First-principles data

V2TiBaO6 [Cmc2_1, orthorhombic] by r2SCAN+U → max. atomic moment 1.47 Bohr magnetons, spontaneous magnetization 0.00 T, E(lowest non-FM order) − E(FM) -35 meV per magnetic atom
GaGe2Si4As [R3m, rhombohedral] by DFT-HSE06 → calculated minimum direct band gap 1.59 eV
GaPHI [P3m1] by HSE06+D3 → V/N 22.1 A^3/atom
Co2YGe [Pnma, orthorhombic] by DFT-r2SCAN → density 7.19 g/cm³, decomposition energy (negative if stable) 191 meV/atom, cohesion energy 4.67 eV per atom, DOS at the Fermi level 0.49 per eV per atom
Au3Pt [P6_3/mmc, hexagonal] by DFT-r2SCAN → density 19.26 g/cm³, decomposition energy (negative if stable) 49 meV/atom, cohesion energy 3.94 eV per atom, DOS at the Fermi level 0.33 per eV per atom
LiZrSe2 [P-3m1], (10-11) surface by DFT-r2SCAN → E_vac − E_F 3.55 eV
W2ScC3 [R-3m, rhombohedral] by DFT-r2SCAN → density 11.54 g/cm³, decomposition energy (negative if stable) 94 meV/atom, cohesion energy 7.42 eV per atom, DOS at the Fermi level 0.48 per eV per atom
AlMoGe [Fdd2, orthorhombic] by DFT-r2SCAN → V/N 14.9 A^3/atom
Cs6TlGaSb4 [P21/m] by DFT-r2SCAN → V/N 50.8 A^3/atom
Ti2La3Ge4N11 [Pc, monoclinic] by DFT-r2SCAN → net magnetic moment μ 0.00 μB per atom
wurtzite LaN (10-10) by DFT-r2SCAN → IP 2.14 eV
ordered CoSb2.25As0.75 [R3, rhombohedral] by r2SCAN+rVV10 → net magnetic moment μ 0.00 μB per atom